Task: estimate the HSE06+SOC result for the interface of AlₓGa₁₋ₓAs (x = 0.3125) with GaP₁₋ₓSbₓ (x = 0.3125), (001) orientation, at the in-plane lattice constant of GaAs.
Answer: electron barrier from the first layer into the second 0.0758 eV, hole barrier from the first layer into the second -0.338 eV, calculated first layer's gap 1.72 eV and calculated second layer's gap 1.46 eV

Q: What does r2SCAN+rVV10 give for P-421c Pd4S(001) on Pm-3m RbHgF3(100) (remark: this method failed a lab check: work of separation)?
A: The work of separation is 1.76 J/m².